a tunnelling model on HSE06 with spin–orbit coupling run on As substituting for Si in plane 5 (site 7, 4 Si neighbors) at the a-Ti0.50Si0.50/Si interface, wide sample 1 finished: log10 of the contact resistivity in Ω cm² = -9.47
PET-MAD (a learned potential) run on O/V(110) after exposure to 1000 L of O2 at 250 K finished: adsorption energy of the last O atoms = -3.83 eV, mean O adsorption energy = -5.56 eV
r2SCAN meta-GGA run on a (10-15) grain boundary in Ru with its roomy atom taken out finished: segregation energy per defect = -0.794 eV, boundary energy = 2.83 J/m², excess volume = 0.607 Å, specific resistance = 0.7911 fΩ m²
r2SCAN meta-GGA run on (11-21) ruthenium grain boundary containing an interstitial carbon impurity in cavity 1 finished: segregation energy per defect = -0.621 eV, boundary energy = 0.545 J/m², excess volume = 0.347 Å, specific resistance = 0.6593 fΩ m²
HSE06 (CP2K, on relaxed structures, mesh: 4) run on silicon migration pathway O–Si(IV)–O at the interface between (001) silicon and SiO2 (model A, around site 31, 161° and 148° Si–O–Si angles) finished: formation energy relative to the atom in crystalline Si = 4.59 eV, energy change in the hop = -0.954 eV
r2SCAN meta-GGA run on (21-30) ruthenium grain boundary containing an interstitial sulfur impurity in cavity 1 finished: segregation energy per defect = -2.77 eV, boundary energy = 0.42 J/m², excess volume = 0.578 Å, specific resistance = 0.8705 fΩ m²
RPA (GPAW) run on O* on strained Ag(111) (ε = +0.7%) finished: O adsorption energy at 1/4 ML = -0.306 eV
r2SCAN (VASP, relaxed, spin orbit: False) run on a-Ti0.50Si0.50/Si contact sample 25 with interstitial In in the film (site 2, neighbors: 2 Ti, 7 Si) finished: segregation energy from the bulk = -0.902 eV, shift of the electron barrier = 0.171 eV, volume added by the dopant = 15.6 Å³
kinetic Monte Carlo on PET-MAD (a learned potential) run on O/Mo(110) after exposure to 300 L of O2 at 600 K finished: oxygen coverage = 0.92 ML
LDA (SIESTA, on a learned potential's structure, single-ζ) run on Σ5(210) boundary of copper with its most spacious atomic site left vacant in a cell enlarged by a factor of 2 finished: specific resistance = 0.2957 fΩ m²
PET-MAD (a learned potential, unrelaxed) run on Sb_Si defect coordinated to 1 Ti and 4 Si at site 3 in plane 1 of Si/a-Ti0.33Si0.67 junction sample 3 finished: segregation energy from the bulk = 0.00341 eV
PET-MAD (a learned potential) run on O_ads on Pt/V(110) capped with one monolayer of Cu (strain = +2%) finished: O adsorption energy at 1/4 ML = -3.41 eV, O adsorption energy from 1/4 to 1/2 ML = -1.88 eV, O adsorption energy from 1/2 to 1 ML = -0.627 eV, upright O vibration at 1/4 ML = 374 cm⁻¹